First-principles data

HSE predicts that a pair made of a missing oxygen atom and lanthanum on the hafnium site (v_{O}–La_{Hf}) in monoclinic HfO2 (charge +2, spin 1/2, on the O site with 3 Hf at a mean 2.08 Å, about C1 symmetry, nucleus: Hf with 7 O at 2.04 to 2.21 Å, 2.19 Å from the atom with the most spin) has a local spin population from Voronoi analysis of -0.010 electrons, an atomic p spin population ρp (PAW sphere) of -0.001 electrons and a Nd↑ − Nd↓ in the atom's PAW sphere of -0.010 electrons. HSE06 (partly with r2SCAN force constants) + T-matrix and Boltzmann transport gives V on In's site in ZnInGaO4 (R3m) (ordered model, charge +2, no free-carrier scattering, 1e20 defects/cm³, 300 K, relaxation-time approximation) (remark: the same calculation in r2SCAN missed its lab check on dopants that give free carriers; the defect's scattering is probably a little low; the change in the bonds probably reaches beyond the atoms calculated; the real, disordered material conducts heat much less well) a ν at 50% cumulative κL of 1.3 THz and a mean free path below which phonons carry 50% of the heat of 230 nm. HSE06 on r2SCAN geometries predicts that an O atom (bonded to 2 In and 1 Ga at 1.81 to 2.20 Å) in amorphous indium gallium zinc oxide with an atomic ratio of In:Ga:Zn = 4:1:1 (pristine structure from quench run 3) (remark: such values missed their lab check; a learned potential made the glass) has a nuclear quadrupole coupling constant C_Q of ¹⁷O of -3.69 MHz. r2SCAN+rVV10 gives trimethoxy(propyl)silane adsorbed on amorphous SiO2 with 4.1 OH per nm² (1.45 nm² cell) (remark: one patch of a glass that a learned potential made; the slab has a lower form) a nearest-neighbor distance from the molecule's O to surface H of 1.68 Å and a net Bader charge of the adsorbed molecule of 0.07 e.